{"formula": "monoclinic hafnium oxide", "sg": "P2_1/c", "case": "(H(i)–N(i)) defect complex, net spin moment: 1 μB for charge +3, 0 μB for charge +2, metastable defect configuration for charge +2", "xc": "HSE06 + one-dimensional multiphonon theory", "remark": "the pair isn't bound at some charges; the host also self-traps holes; the repulsion is overstated; such values missed their lab check badly, and real capture can be far faster", "direct non-radiative multiphonon capture cross-section for holes at room temperature, defect initially in charge state +2 [cm²]": 1.8e-20, "direct non-radiative multiphonon capture cross-section for holes at 150 K, defect initially in charge state +2 [cm²]": 5.6e-22, "direct non-radiative multiphonon capture cross-section for holes at 450 K, defect initially in charge state +2 [cm²]": 8.6e-20, "hole trapping coefficient at room temperature via direct multiphonon emission, trap charge state +2 prior to capture [cm³/s]": 1.2e-13, "activation energy of the hole capture cross section near 300 K for charge state +2 [eV]": 0.11}